First-principles data

MoSi2-type Ti2Pd (I4/mmm, no. 139), [100] axis strained uniaxially by -2.25% by EAM (force field) (remark: without LO-TO splitting) => highest Γ-point phonon frequency 252 cm-1